Ba2SbAs2 (P4/mbm) by r²SCAN+rVV10 -> absorption of a small sphere in water (400 to 700 nm) 17 μm²/μm³, absorption of a small sphere in water (700 to 1350 nm) 5.5 μm²/μm³
Sr2LaRh4Sn3 (P-4m2) by r2SCAN meta-GGA -> absorption of a small sphere in water (400 to 700 nm) 18 μm²/μm³, absorption of a small sphere in water (700 to 1350 nm) 6.4 μm²/μm³
Ca-Sc-Zn compound CaScZn2 (No. 123) by r2SCAN meta-GGA -> absorption of a small sphere in water (400 to 700 nm) 21 μm²/μm³, absorption of a small sphere in water (700 to 1350 nm) 7.6 μm²/μm³
Pd7P2Te (No. 139) by r2SCAN meta-GGA -> absorption of a small sphere in water (400 to 700 nm) 19 μm²/μm³, absorption of a small sphere in water (700 to 1350 nm) 6.3 μm²/μm³
strontium nickel arsenide SrNi2As2 (No. 129) by r2SCAN meta-GGA -> absorption of a small sphere in water (400 to 700 nm) 27 μm²/μm³, absorption of a small sphere in water (700 to 1350 nm) 7.8 μm²/μm³
FePt5Cu2 (I4/mmm) by r2SCAN meta-GGA -> absorption of a small sphere in water (400 to 700 nm) 12 μm²/μm³, absorption of a small sphere in water (700 to 1350 nm) 2.8 μm²/μm³
Nb-Zn compound Nb5Zn (No. 65) by r2SCAN meta-GGA -> absorption of a small sphere in water (400 to 700 nm) 12 μm²/μm³, absorption of a small sphere in water (700 to 1350 nm) 3.5 μm²/μm³
LaRh3C (Pm-3m) by r2SCAN meta-GGA -> absorption of a small sphere in water (400 to 700 nm) 11 μm²/μm³, absorption of a small sphere in water (700 to 1350 nm) 3.8 μm²/μm³
Zr-Nb-Al compound ZrNbAl4 (No. 216) by r2SCAN meta-GGA -> absorption of a small sphere in water (400 to 700 nm) 11 μm²/μm³, absorption of a small sphere in water (700 to 1350 nm) 5.6 μm²/μm³
Sr2Pd6BP (No. 166) by r2SCAN meta-GGA -> absorption of a small sphere in water (400 to 700 nm) 22 μm²/μm³, absorption of a small sphere in water (700 to 1350 nm) 9.5 μm²/μm³
PdPt12Zn3 (P4/mmm) by r2SCAN meta-GGA -> absorption of a small sphere in water (400 to 700 nm) 15 μm²/μm³, absorption of a small sphere in water (700 to 1350 nm) 2.6 μm²/μm³
nickel zirconium selenide NiZr2Se6 (No. 12) by r²SCAN+rVV10 -> absorption of a small sphere in water (400 to 700 nm) 11 μm²/μm³, absorption of a small sphere in water (700 to 1350 nm) 6.6 μm²/μm³
Nb-Ru compound Nb4Ru (No. 12) by r2SCAN meta-GGA -> absorption of a small sphere in water (400 to 700 nm) 12 μm²/μm³, absorption of a small sphere in water (700 to 1350 nm) 2.8 μm²/μm³
Na-Ba-Pd compound Na2Ba3Pd (No. 65) by r2SCAN meta-GGA -> absorption of a small sphere in water (400 to 700 nm) 56 μm²/μm³, absorption of a small sphere in water (700 to 1350 nm) 8.0 μm²/μm³
Sc-Rh-Sn compound Sc2RhSn6 (No. 65) by r2SCAN meta-GGA -> absorption of a small sphere in water (400 to 700 nm) 13 μm²/μm³, absorption of a small sphere in water (700 to 1350 nm) 5.2 μm²/μm³
Ba-Cu-Ga compound Ba2CuGa (No. 11) by r2SCAN meta-GGA -> absorption of a small sphere in water (400 to 700 nm) 22 μm²/μm³, absorption of a small sphere in water (700 to 1350 nm) 6.4 μm²/μm³
Ba2In5Ga3 (P-4m2) by r2SCAN meta-GGA -> absorption of a small sphere in water (400 to 700 nm) 12 μm²/μm³, absorption of a small sphere in water (700 to 1350 nm) 4.7 μm²/μm³
Zr-Ru-Zn compound ZrRuZn11 (No. 12) by r2SCAN meta-GGA -> absorption of a small sphere in water (400 to 700 nm) 13 μm²/μm³, absorption of a small sphere in water (700 to 1350 nm) 4.8 μm²/μm³
Ca-La-Pt-Zn compound CaLaPt2Zn4 (No. 38) by r2SCAN meta-GGA -> absorption of a small sphere in water (400 to 700 nm) 19 μm²/μm³, absorption of a small sphere in water (700 to 1350 nm) 5.2 μm²/μm³
ordered Mg1.5Zn1.5In4 (No. 71) by r2SCAN meta-GGA -> absorption of a small sphere in water (400 to 700 nm) 6.0 μm²/μm³, absorption of a small sphere in water (700 to 1350 nm) 1.5 μm²/μm³
Ba-Au-Al compound BaAuAl2 (No. 166) by r2SCAN meta-GGA -> absorption of a small sphere in water (400 to 700 nm) 18 μm²/μm³, absorption of a small sphere in water (700 to 1350 nm) 9.6 μm²/μm³
zirconium iridium nitride Zr4IrN2 (No. 63) by r2SCAN meta-GGA -> absorption of a small sphere in water (400 to 700 nm) 18 μm²/μm³, absorption of a small sphere in water (700 to 1350 nm) 4.5 μm²/μm³
Zr-Fe-Cu compound Zr2FeCu (No. 123) by r2SCAN meta-GGA -> absorption of a small sphere in water (400 to 700 nm) 15 μm²/μm³, absorption of a small sphere in water (700 to 1350 nm) 6.2 μm²/μm³
Ba-Zn-Ga compound Ba2Zn3Ga (No. 69) by r2SCAN meta-GGA -> absorption of a small sphere in water (400 to 700 nm) 31 μm²/μm³, absorption of a small sphere in water (700 to 1350 nm) 7.2 μm²/μm³
Mg-Cu compound Mg3Cu4 (No. 139) by r2SCAN meta-GGA -> absorption of a small sphere in water (400 to 700 nm) 18 μm²/μm³, absorption of a small sphere in water (700 to 1350 nm) 3.1 μm²/μm³
Zr-Ta-Nb compound ZrTaNb4 (No. 12) by r2SCAN meta-GGA -> absorption of a small sphere in water (400 to 700 nm) 15 μm²/μm³, absorption of a small sphere in water (700 to 1350 nm) 3.8 μm²/μm³
Ag-Au-In compound Ag2Au8In (No. 12) by r2SCAN meta-GGA -> absorption of a small sphere in water (400 to 700 nm) 30 μm²/μm³, absorption of a small sphere in water (700 to 1350 nm) 1.8 μm²/μm³
Sc-Mg-Pd-Ag compound Sc5Mg2Pd2Ag (No. 127) by r2SCAN meta-GGA -> absorption of a small sphere in water (400 to 700 nm) 25 μm²/μm³, absorption of a small sphere in water (700 to 1350 nm) 6.8 μm²/μm³
scandium palladium antimonide ScPd2Sb (No. 59) by r2SCAN meta-GGA -> absorption of a small sphere in water (400 to 700 nm) 14 μm²/μm³, absorption of a small sphere in water (700 to 1350 nm) 3.7 μm²/μm³
YAuZnGa2 (I-4m2) by r2SCAN meta-GGA -> absorption of a small sphere in water (400 to 700 nm) 16 μm²/μm³, absorption of a small sphere in water (700 to 1350 nm) 6.8 μm²/μm³
Mo-Rh-Pt compound Mo2RhPt6 (No. 12) by r2SCAN meta-GGA -> absorption of a small sphere in water (400 to 700 nm) 6.8 μm²/μm³, absorption of a small sphere in water (700 to 1350 nm) 2.2 μm²/μm³
Ba-Pd-Ag compound BaPd4Ag2 (No. 139) by r2SCAN meta-GGA -> absorption of a small sphere in water (400 to 700 nm) 17 μm²/μm³, absorption of a small sphere in water (700 to 1350 nm) 7.4 μm²/μm³